SrAl2HfO6 [I-42m] | DFT (r2SCAN) | m_e* 1.13 m_e
GeSi3O8 [P-4m2, no. 115], P = 9 GPa | GLLB-SC | m_e* 0.67 m_e
RbAlPBr [Cc], +1.5% biaxial strain in the (100) plane | DFT-PBEsol | m_e* 0.29 m_e
Pb2Hg3Se5 [I-4m2, no. 119] | DFT (LDA) | m_e* 0.23 m_e